Computed values

PET-MAD-S 1.6+D3(BJ) (machine-learned potential) gives cubic KTaF6 [No. 225] an energy of formation of -3.50 eV per atom.

r²SCAN gives orthorhombic ordered Cs0.5K0.25Rb0.25AuSe [No. 44] (uniaxially strained by -2% along [100]) an energy relative to the unstrained cell of 1.734 meV/atom and a uniaxial stress, positive in tension of -0.832 GPa.